{"compound": "Ge4 Ta3 Zr2", "space_group": "P2_1/c, No. 14", "system": "(100) surface plane, 13.0 Å thick film", "method": "MACE-MPA-0 (machine-learned potential)", "surface energy per unit area [J/m²]": 1.67}
{"compound": "At2 Mn1", "space_group": "C2/m, No. 12", "system": "neutral Mn on the At site (MnAt), supercell of 36 atoms", "method": "mBEEF", "computed widest band gap in the vicinity of the Fermi level [eV]": 0.460, "computed E_gap (HOMO-LUMO) [eV]": 0.000}
{"compound": "Ag1 Mg1 Sr1", "space_group": "P4/nmm, No. 129", "method": "TM", "remark": "doubtful: it includes the strain energy of another functional's geometry", "heat of formation [eV/atom]": -0.14}
{"compound": "Sc3As2S", "space_group": "C2/c", "method": "GGA-PBEsol", "cell volume per atom [Å^3/atom]": 19.0}
{"compound": "TbScGe", "system": "(001) film, about 8 Å thick, with Lu for the outermost Tb", "method": "HSE", "vacuum work function [eV]": 2.50}
{"compound": "Br6 Cs2 Hg1 Sn1", "space_group": "Fm-3m, No. 225", "system": "neutral native Sn interstitial (Sn_i), supercell of 40 atoms", "method": "Hartree-Fock", "remark": "doubtful", "total spin magnetic moment of the cell [μB]": 2}
{"compound": "Cu8 Pt2 Ti1", "space_group": "Cm, No. 8", "method": "optPBE-vdW", "D(E) averaged from about 0.4 eV below to about 0.4 eV above EF [states/eV per atom]": 0.452}
{"compound": "Co4 Ni2 Pd3 Pt3", "space_group": "P1, No. 1", "method": "SevenNet-l3i5 (machine-learned potential)", "Debye temperature derived from elastic moduli [K]": 314.5}